r²SCAN with HSE06 band edges run on La4Si2O7Se3 (I41/amd), Mg on La's site, site 16h at 0 0.01 0.33 finished: transition level above valence band (0/-1) = 0.77 eV, transition level below conduction band (0/-1) = 2.56 eV
r2SCAN meta-GGA run on Ge3Si13 (P1), neutral Ge vacancy, site 1a at 0.0 0.5 0.25, Ge-rich (remark: ends as Si on Ge's site beside a vacancy of Si) finished: unrelaxed formation energy = 4.15 eV, change of net moment = 0.0 μB
r2SCAN meta-GGA run on RuRhGa2 (Fm-3m), (111) surface, ending in half a plane of Rh over Ga finished: surface energy = 2.20 J/m2
HSE06 hybrid DFT run on InGaZnO4 (IGZO) (P2/m), nitrogen incorporated on the oxygen sublattice adjacent to aluminum incorporated on the gallium sublattice, compositionally ordered alloy (remark: Al_Ga–N_O(+5) may not be converged; shallow levels aren't counted) finished: highest stable charge = 5 e
CCSD(T) embedded in RPA+ run on bixbyite scandium oxide, diffusion of interstitial iron, +3 charge state, unpaired electrons: 5 (remark: this method missed its lab check) finished: migration barrier (in all three dimensions) = 1.76 eV
r²SCAN with HSE06 band edges run on PbAs2O6 (P-31m), C on O's site, in the growth that favours it most (remark: further charges may be stable) finished: formation energy with Fermi level in mid gap = 5.41 eV
r²SCAN+rVV10 run on zero-dimensional perovskite tetracesium lead hexabromide finished: energy above hull = 0.0 meV/atom, cohesive energy = 3.18 eV/atom, density = 4.40 g/cm³, formation energy with spin-orbit coupling = -1.777 eV/atom
r2SCAN meta-GGA run on CuPt-ordered InGaP2 (R3m), (01-18) surface, ending in InGaP over P, from the bulk band edges finished: electron affinity = 4.10 eV
r²SCAN with HSE06 band edges run on Cu2BaO2 (I4_1/amd), native oxygen interstitial (remark: further charges may be stable) finished: unpaired electrons (charge 0) = 0.00, unpaired electrons (charge -1) = 1, unpaired electrons (charge -2) = 0.00
r2SCAN meta-GGA run on Mo2EuTlO8 (P4/nnc), (2 0 1) surface, outermost layer O (out of Mo2O2), subsurface O, half a plane of Mo2O2, O, O, TlEu, O, O, O, Mo2O (out of Mo2O2) and O, from the bulk band edges finished: electron affinity = 7.29 eV
HSE06 hybrid DFT run on Zn2Cd2Te3Se (C2), (3 0 -1) surface, outermost layer ZnTe, subsurface Cd2TeSe, from the bulk band edges finished: electron affinity = 4.00 eV
PBE0 run on polar orthorhombic hafnium oxide (Pca2_1), native oxygen interstitial (remark: the host may rearrange around O_i(+2)) finished: metastable transition level above valence band (+2/+1) = 1.48 eV
r²SCAN with HSE06 band edges run on HfGe2O6 (C2/c), manganese incorporated on the hafnium sublattice (remark: further charges may be stable) finished: unpaired electrons (charge 0) = 3, unpaired electrons (charge -1) = 4, unpaired electrons (charge -2) = 5
r²SCAN with HSE06 band edges run on CaMgP2O7 (calcium magnesium pyrophosphate) (P-1), nitrogen incorporated on the oxygen sublattice, Wyck. 2i, x/a = 0.22, y/b = 0.89, z/c = 0.02 finished: zero phonon line (electron capture at charge 0) = 4.83 eV, relaxation energy (electron capture at charge 0) = 1.53 eV, mean phonon energy (electron capture at charge 0) = 93 meV, lower bound on the Huang Rhys factor (electron capture at charge 0) = 16.5, classical barrier to nonradiative capture (electron capture at charge 0) = 1.77 eV, emission peak if radiative (electron capture at charge 0) = 3.29 eV
r²SCAN+rVV10 with HSE06 band edges run on CsTeSe3 (P21/c), Sb on Se's site, site 4e at 0.45 0.2 0.58 finished: unpaired electrons (charge +1) = 0.00, unpaired electrons (charge 0) = 1, unpaired electrons (charge -1) = 0.00
PBE0 run on rutile tin dioxide (P4_2/mnm), oxygen vacancy adjacent to aluminum incorporated on the tin sublattice finished: binding energy (positive if they attract) (Al_Sn(0) + v_O(+2) → Al_Sn–v_O(+2)) = 0.79 eV, binding energy (positive if they attract) (Al_Sn(-1) + v_O(+2) → Al_Sn–v_O(+1)) = 1.46 eV
r2SCAN meta-GGA run on Co3ScB2 (P6/mmm), (10-10) surface, outermost layer B, subsurface 2 Co finished: work function = 5.37 eV
r2SCAN meta-GGA run on Ru3LaSi2 (P6/mmm), (10-10) surface, outermost layer half a plane of LaRu, subsurface Si finished: tensile surface stress averaged over directions = 2.0 N/m
r2SCAN meta-GGA run on Al2Pt5Y (I4/mmm), (1 0 1) surface, outermost layer Pt, subsurface Al, Pt and Y finished: work function = 4.54 eV
r²SCAN+rVV10 run on Ba5P4 (Cmce), (0 0 1) surface, outermost layer 2 Ba, subsurface P finished: empty surface states below conduction bottom = 0.35 eV, tensile surface stress averaged over directions = 0.3 N/m
r²SCAN+rVV10 run on SnAg2TeS2 (Imm2) finished: nearest neighbours (Sn–S) = 2.39 Å, nearest neighbours (Ag–S) = 2.52 Å, nearest neighbours (Sn–Te) = 2.81 Å
r²SCAN+rVV10 with HSE06 band edges run on SnBa3P3 (P2_1/c), carbon incorporated on the phosphorus sublattice, Wyckoff 4e, x = 0.17, y = 0.13, z = 0.43 finished: transition level above valence band (0/-1) = 0.33 eV, transition level below conduction band (0/-1) = 1.04 eV
HSE06 hybrid DFT run on HfZrO4 (Pc), Ta migration by the interstitial mechanism, ordered ferroelectric, charge +2, unpaired electrons: 1 finished: migration barrier (along [0 0 1]) = 2.54 eV
r²SCAN+rVV10 with HSE06 band edges run on Au2Se3O10 (Cmc2_1), interstitial copper (remark: further charges may be stable) finished: transition level above valence band (+2/+1) = 0.96 eV, transition level below conduction band (+2/+1) = 1.71 eV
r²SCAN+rVV10 with HSE06 band edges run on In2ZnTeSe3 (P1), zinc vacancy finished: zero phonon line (electron capture at charge -1) = 0.70 eV, relaxation energy (electron capture at charge -1) = 0.28 eV, mean phonon energy (electron capture at charge -1) = 18 meV, lower bound on the Huang Rhys factor (electron capture at charge -1) = 15.6, classical barrier to nonradiative capture (electron capture at charge -1) = 0.16 eV, emission peak if radiative (electron capture at charge -1) = 0.42 eV
r²SCAN+rVV10 run on C9H6EuN3O7 (P-1) finished: energy of formation = -0.77 eV/atom
r2SCAN meta-GGA run on FeBi4S7 (C2/m) finished: net moment = 0.00 μB/atom
HSE06 hybrid DFT run on cubic perovskite cesium strontium fluoride, (2 1 0) surface, outermost layer half a plane of CsF, subsurface SrF2, from the bulk band edges finished: ionization energy = 7.93 eV
r2SCAN meta-GGA run on diamond cubic silicon (Fd-3m), interstitial nickel adjacent to aluminum at a substitutional site (remark: at or just beyond a band edge in HSE06) finished: transition level above valence band (+1/0) = -0.03 eV
r²SCAN+rVV10 run on LaTe2 (lanthanum ditelluride) (P4/nmm) finished: calculated band gap = 0.00 eV
r²SCAN+U run on NiSrF6 (R-3m), (01-12) surface, outermost layer F, subsurface 2 F finished: filled surface states above valence top = 0.61 eV, empty surface states below conduction bottom = 0.18 eV, tensile surface stress averaged over directions = 1.3 N/m
HSE06 hybrid DFT run on 4H-silicon carbide, nitrogen–vacancy pair moving on the carbon sublattice, -1 charge state finished: migration barrier (within the (0 0 1) plane) = 3.84 eV, top of the highest hop in which the guest moves = 3.45 eV